First-principles data

Calculations on SrFeN2 [#64] ((100) plane strained biaxially by +2.25%) with r2SCAN+rVV10 yield an electronic density of states near the Fermi level (within about 0.4 eV) of 0.598 states/eV per atom.
With SCAN, we obtain for SiH4 [#15] (P = 8 GPa) a strong-absorption onset (α = 10 μm⁻¹) of 6.226 eV, a reflectance (589 nm) of 10.90 %, a refractive index at a wavelength of 589 nm of 1.986, a 589 nm extinction coefficient of 0.000, a refractive index at a wavelength of 193 nm of 2.986 and a 193 nm extinction coefficient of 0.228.
With r2SCAN, we obtain for VCu3 [#59] a bulk elastic modulus of 180 GPa.
Calculations on CdCu7O8 [#156] with r2SCAN yield a ρ of 6.062 g/cm³, a mean nearest-neighbour distance of 1.937 Å, a length of lattice vector a of 3.163 Å, a c lattice constant of 21.66 Å and a ⟨d⟩ from the Cu site to its 4 NNs of 1.946 Å.
Calculations on La2TaPt4Si3 [P-4m2] with PBEsol yield an electronic density of states near the Fermi level (within about 0.2 eV) of 0.606 states/eV per atom, a Voigt–Reuss–Hill shear modulus of 51.18 GPa, a VRH-averaged elastic modulus E of 138.8 GPa, a stiffness matrix element C11 of 240.0 GPa, a stiffness matrix element C12 of 91.27 GPa and a stiffness matrix element C13 of 143.5 GPa.
Calculations on Sr3ScPt4 [P4/mmm] with r2SCAN yield a stiffness matrix element C44 of 26.15 GPa, a Poisson's ratio (Voigt–Reuss–Hill average) of 0.314, a polycrystalline P-wave velocity of 3.393 km/s, a polycrystalline shear wave velocity of 1.767 km/s and a Debye temperature ΘD from the average sound velocity of 208.1 K.
Calculations on VMo2O8 [#164] with MACE-MPA-0 (machine-learned potential) (remark: doubtful: it relaxed to a cell whose proportions differ from the given one's by over 8%) yield a bulk elastic modulus of 21 GPa.
Calculations on FrCu3S2 [#164] with vdW-DF2 (remark: doubtful: it relaxed to a cell whose proportions differ from the given one's by over 8%) yield a theoretical band gap of 1.95 eV.
Calculations on InBAs2 [#156] (at the lattice parameters of InBP2) with PBEsol yield an electronic density of states near the Fermi level (within about 0.2 eV) of 0.227 states/eV per atom.
Calculations on HfCo4Ge6 [#121] (+1% uniaxial deformation along [110], cell otherwise fixed) with r2SCAN yield an electronic density of states near the Fermi level (within about 0.4 eV) of 0.486 states/eV per atom, a strain energy Es of 0.782 meV atom⁻¹ and a tension-positive uniaxial stress of 1.996 GPa.
Calculations on Ti2CdBr4 [#12] with PBEsol yield a Voigt–Reuss–Hill shear modulus of 10.17 GPa, a VRH-averaged elastic modulus E of 25.30 GPa, a Poisson's ratio (Voigt–Reuss–Hill average) of 0.244, a polycrystalline P-wave velocity of 2.567 km/s, a polycrystalline shear wave velocity of 1.494 km/s and a Debye temperature ΘD from the average sound velocity of 163.5 K.
Calculations on TiMoPd4 [#12] with r2SCAN+SOC yield an electronic density of states near the Fermi level (within about 0.2 eV) of 0.649 states/eV per atom.
Calculations on CrF5 [#12] with rev-vdW-DF2 yield an atomic volume of 12.7 A^3/atom.
Calculations on PbHg2Se2Te [#71] with r2SCAN yield an atomic volume of 27.6 A^3/atom.
Calculations on C8H10P2 [P21/c] with HSE06+D3(BJ) yield an atomic volume of 10.9 A^3/atom.
With r2SCAN, we obtain for Sr2AgTl [#11] a bulk elastic modulus of 28 GPa.
With r2SCAN, we obtain for Nb2Ti3V4 [P-3m1] (+1% biaxial strain in the (0001) plane) an atomic volume of 15.7 A^3/atom.
Calculations on Co5Cu2Ti7 [#123] with PBEsol yield an atomic volume of 13.0 A^3/atom.
With r2SCAN, we obtain for Sc2CoAl [#123] (at the lattice parameters of Sc2CoIn) a total magnetic moment per atom of 0.22 μ_B/atom.
Calculations on BaRhO6Cl [#149] with PBEsol+DMFT yield a largest long-lived d-shell local moment in the paramagnetic state of 0.000 μB and a maximum equal-time d-shell moment of 1.143 μB.
With LAK, we obtain for half-Heusler MgCuSb ((001) plane strained biaxially by +3%) a theoretical band gap of 0.00 eV.
With PET-MAD-S 1.6 (machine-learned potential), we obtain for A15 V3Al an enthalpy of formation of -0.17 eV per atom.
Calculations on BaAg2AlSe4 [#121] with r2SCAN yield an atomic volume of 26.0 A^3/atom.
Calculations on BeO [P42/mnm] (+1% biaxial strain in the (100) plane) with HSE06+BSE yield a binding energy Eb of the lowest-energy direct exciton of 0.719 eV, an E_opt (first bright exciton) of 8.394 eV, a strong-absorption onset (α = 10 μm⁻¹) of 8.220 eV, a reflectance (589 nm) of 7.510 %, a refractive index at a wavelength of 589 nm of 1.755 and a refractive index at a wavelength of 193 nm of 1.959. As measured, unstrained BeO (hexagonal, P63mc) has a refractive index of 1.719 (293 K). As measured, unstrained BeO (wurtzite, P63mc) has an exciton binding energy of 175 meV.
With r2SCAN, we obtain for Mg2GdAu [#139] an atomic volume of 20.7 A^3/atom.
With r2SCAN, we obtain for AuSbAs [#198] (P = 1 GPa) an atomic volume of 22.6 A^3/atom.
With r2SCAN+rVV10, we obtain for NiSeBr [#12] (at the lattice parameters of PdSeBr) (remark: doubtful) a direction-averaged hole mass mh (harmonic mean) of 1.083 m0.
Calculations on Co2IrNi3Ga2 [#115] with PBEsol (remark: doubtful) yield a magnetocrystalline anisotropy per atom (positive favours an easy axis over an easy plane) of -0.086 meV atom⁻¹.
Calculations on HfGeN2O [#9] ((001) plane strained biaxially by -1.5%) with HSE06 yield a maximum first-shell O–neighbour separation r_max of 1.911 Å and a lattice strain Δd/d0 of the (001) planes of 1.322 %.
Calculations on Pb3S2Se [#15] with PBEsol yield an enthalpy of formation of -0.54 eV per atom.
With PBEsol, we obtain for FeIr4In3 [#123] an atomic volume of 15.7 A^3/atom.
With LMBJ, we obtain for CaLa2ZrO6 [#148] a direction-averaged hole mass mh (harmonic mean) of 2.124 m0.